Computed values

O impurity at the hcp Ru (11-23)[1-100] symmetric tilt GB (interstitial, 3.63 solute atoms per nm²) was studied in PBEsol + Landauer transport (remark: the same calculation in r2SCAN missed its lab check on pure metals' clean boundaries; may not be converged), where its segregation-induced change in GB specific resistance equals 0.039 fΩ m², its AR equals 0.686 fΩ m², its R̄ equals 54.3 % and its Landauer conductance per unit area equals 0.7910 ×10¹⁵ S/m².
oxygen interstitial in an asymmetric Σ27 CSL boundary of fcc copper, misorientation angle 35.4°, boundary planes (1 -4 1)/(-11 -4 5) (site ranked 83 of 91 from the most stable by a learned potential, 1.23 solute atoms per nm²) was studied in PBEsol + Landauer transport (remark: the same calculation in r2SCAN missed its lab check on pure metals' clean boundaries), where its segregation-induced change in GB specific resistance equals 0.128 fΩ m², its AR equals 0.295 fΩ m², its R̄ equals 25.1 % and its Landauer conductance per unit area equals 0.8493 ×10¹⁵ S/m².
Within r²SCAN + Landauer transport, C at the asymmetric 35.4° grain boundary (1 -4 1)/(-11 -4 5) (Σ27) in bcc Mo (lowest arrangement found, 6.33 solute atoms per nm²) (remark: this method missed its lab check on pure metals' clean boundaries; the solute changed the boundary's structure) is found to have a segregation-induced change in GB specific resistance of 0.263 fΩ m², an AR of 1.21 fΩ m², a 1 − T̄ for electrons incident from the (1 -4 1) grain (T̄ = mean transmission probability) of 59.9 %, a 1 − T̄ for electrons incident from the (-11 -4 5) grain (T̄ = mean transmission probability) of 59.2 % and a Landauer conductance per unit area of 0.4932 ×10¹⁵ S/m².